Calculated properties

## O dangling bond (backed by two Hf) near the interface of amorphous HfO2 on monolayer MoS2, in the amorphous HfO2, 1.4 Å away from interface 2
HISS results
remark: one site in one model; the same calculation in HSE06 missed its lab check
Et − EV (+1/0, ML MoS2): 0.33 eV
Et − EV (0/-1, ML MoS2): 0.52 eV